First-principles data

Crystal  Symmetry  Case  Theory  Remark  Result
Au6AgIn2 intermetallic  -  (100) film, roughly 9 Å in thickness, outermost In sites occupied by Cd  HSE06  doubtful  electronic DOS in a window of about ±0.2 eV centered on the Fermi energy 0.277 states/eV per atom
Ba2Sr3Pd intermetallic  Immm  -  rev-vdW-DF2  -  electronic DOS in a window of about ±0.2 eV centered on the Fermi energy 0.914 states/eV per atom
NbWB  Cmcm  (001) surface, 4.7 Å film  r2SCAN+SOC  -  electronic DOS in a window of about ±0.2 eV centered on the Fermi energy 0.431 states/eV per atom
VRuAg2 intermetallic  P4/nmm  (101) face, 8.6-Å-thick slab  GGA-PBEsol  -  electronic DOS in a window of about ±0.2 eV centered on the Fermi energy 0.493 states/eV per atom
Sc2GeS (10-10) surface  R-3m  5.4-Å-thick slab  HSE06  -  electronic DOS in a window of about ±0.2 eV centered on the Fermi energy 0.427 states/eV per atom
Ti4Ga5Sn intermetallic  P4/m  (110) face, 13.4-Å-thick slab  r²SCAN  -  electronic DOS in a window of about ±0.2 eV centered on the Fermi energy 0.719 states/eV per atom
Y2ScRh3 intermetallic  Cmmm  (100) face, 9.4-Å-thick slab  r2SCAN+SOC  doubtful  electronic DOS in a window of about ±0.2 eV centered on the Fermi energy 0.592 states/eV per atom
PdNi3 intermetallic  P4/mmm  (110) face, 3.6-Å-thick slab  r²SCAN  -  electronic DOS in a window of about ±0.2 eV centered on the Fermi energy 1.145 states/eV per atom; spin polarisation near the Fermi level -70.66 %; maximum local spin moment 0.879 μB
Pd5Au4Ag2 intermetallic  P-1  (100) face, 4.8-Å-thick slab  GGA-PBEsol  doubtful  electronic DOS in a window of about ±0.2 eV centered on the Fermi energy 0.829 states/eV per atom
Mg3IrCu intermetallic  Cmcm  (110) face, 8.6-Å-thick slab  r2SCAN+SOC  doubtful  electronic DOS in a window of about ±0.2 eV centered on the Fermi energy 0.364 states/eV per atom
NiCu6  C2/m  (001) surface, 15.0 Å film  r²SCAN  -  electronic DOS in a window of about ±0.2 eV centered on the Fermi energy 0.397 states/eV per atom
Sn2HgBi2 intermetallic  P-1  -  LDA  -  electronic DOS in a window of about ±0.2 eV centered on the Fermi energy 0.479 states/eV per atom
AuIn intermetallic  P63/mmc  (10-10) face, 11.2-Å-thick slab  GGA-PBEsol  -  electronic DOS in a window of about ±0.2 eV centered on the Fermi energy 0.421 states/eV per atom
lead telluride (PbTe2)  I4/mcm  -  r²SCAN  -  electronic DOS in a window of about ±0.2 eV centered on the Fermi energy 0.061 states/eV per atom
WSnS2Se2  Cm  sheet, 1 layer  LDA  -  electronic DOS in a window of about ±0.2 eV centered on the Fermi energy 0.301 states/eV per atom
CaPd4Bi2 intermetallic  P42/mnm  (100) face, 12.0-Å-thick slab  HSE06  -  electronic DOS in a window of about ±0.2 eV centered on the Fermi energy 0.463 states/eV per atom
palladium germanide (Pd3Ge)  Pnma  (010) face, 11.6-Å-thick slab  GGA-PBEsol  -  electronic DOS in a window of about ±0.2 eV centered on the Fermi energy 0.457 states/eV per atom
Pd2Ni2Zn3 intermetallic  R-3m  (10-11) face, 10.5-Å-thick slab  TM  -  electronic DOS in a window of about ±0.2 eV centered on the Fermi energy 0.505 states/eV per atom
Ir2ZnGa  P4/mmm  (110) surface, 12.7 Å film  r2SCAN+SOC  doubtful  electronic DOS in a window of about ±0.2 eV centered on the Fermi energy 0.520 states/eV per atom
MgAg8Sn2 intermetallic  C2/m  (110) face, 7.9-Å-thick slab  WC  -  electronic DOS in a window of about ±0.2 eV centered on the Fermi energy 0.427 states/eV per atom
Hf2IrCo2 intermetallic  -  (100) film, thickness ≈ 10 Å, indices referred to the ordered cell, Ru substituted for the outermost Co  LDA  -  electronic DOS in a window of about ±0.2 eV centered on the Fermi energy 0.952 states/eV per atom
Sr2AgGa intermetallic  Amm2  -  GGA-PBEsol  -  electronic DOS in a window of about ±0.2 eV centered on the Fermi energy 0.787 states/eV per atom; mean Fermi speed 3.906 10⁵ m/s; modulus of rigidity (Hill average) 12.48 GPa; Young's modulus E in the Hill approximation 32.98 GPa; VRH Poisson's ratio 0.321; longitudinal wave velocity of the polycrystalline aggregate 3.127 km/s
tin telluride (SnTe3)  P4/nmm  (110) face, 9.3-Å-thick slab  GGA-PBEsol  -  electronic DOS in a window of about ±0.2 eV centered on the Fermi energy 0.353 states/eV per atom
Pd2PtSn2  Cmc21  (100) surface, 6.5 Å film  r²SCAN  doubtful  electronic DOS in a window of about ±0.2 eV centered on the Fermi energy 0.373 states/eV per atom